Formula	Case	Method	Remark	Valence band maximum below the vacuum level [eV]
MoS₄W	nanosheet	hybrid DFT (HSE06)	doubtful: the k-points may have missed a band edge, or a crossing of bands	6.13
Cl₃Y	nanosheet, biaxially strained in plane by -0.75%	DFT-PBE	-	8.37
Bi₄O₃Se₃	nanosheet	PBE0@PBE	-	6.49
BrClO₂Sb₂	nanosheet, uniaxially strained in-plane by +4.8%, normal to a shortest lattice vector	DFT-PBEsol	-	6.60
BiSbSe₃	nanosheet	PBE0@PBE	doubtful	6.40
GdLuBr6	sheet	hybrid DFT (HSE06)	-	8.40
S₂Sn	nanosheet, uniaxial strain of -0.8% parallel to the shortest primitive vector	WC	-	6.71
SSeSn	nanosheet	DFT (r2SCAN)	doubtful	6.16
AuCl	nanosheet, biaxially strained in plane by -1%	PBE+D3	-	5.66
PtSe₂	nanosheet, biaxially strained in plane by +1%	RPBE	-	5.61
SeTeW	nanosheet	DFT-PBE	-	4.81
Hf4SnSe10	sheet	DFT (r2SCAN)	-	5.92
Cl₆LuY	nanosheet, biaxially strained in plane by +0.75%	DFT (r2SCAN)	-	8.72
GeSe	nanosheet	PW91	-	4.59
Sn2SSe	sheet	DFT-PBE	-	4.25
GeBi2Te4	sheet, +3% biaxial strain in its plane	MS2	doubtful	4.90